Calculated properties

* monoclinic Mg4SSe2Te (Cm, monoclinic): LDA conduction-band effective mass 0.19 m₀
* monoclinic Al2GaScN4 (Pm, monoclinic): PBEsol Debye temperature (elastic) 657.9 K
* monoclinic GeHf2O6 (C2, monoclinic): PBE calculated lowest direct band-gap energy E_dir 4.474 eV
* Ga8P7As (F-43m): PBE average volume per atom 21.2 Å3/atom
* orthorhombic HfZrPb2O6 (Pmm2, orthorhombic), +1.6% uniaxial strain along [001], other dimensions held: PBE (remark: doubtful) harmonic average of the effective mass of holes over crystal directions 0.622 m₀
* rhombohedral ZnNa4PAs (R3m, rhombohedral): MACE-MPA-0 (machine-learned potential) average volume per atom 26.0 Å3/atom
* trigonal Ga2InSbAs2 (P3m1, trigonal): r2SCAN bulk modulus B 59 GPa
* trigonal Cd3SSeTe (P3m1, trigonal): PW91 lowest zone-center optical phonon frequency (negative if imaginary) 28.81 1/cm